Formula  Space group  System  Functional  Remark  Result  measured
NbSe2  P63/mmc  Br substituting for Se (site 2 of 2), 1 in 32  r²SCAN  doubtful: it includes the strain energy of another functional's geometry  substitution energy -0.66 eV  -
4H-ZnS  -  Sn substitutional on Zn (SnZn) (site 2 of 2), sublattice concentration 1/16  HSE06  -  computed largest eigenvalue gap in the neighborhood of the Fermi level 1.548 eV; computed energy gap between occupied and unoccupied states 1.548 eV  undoped ZnS (4H, P63mc): band gap 3.85 eV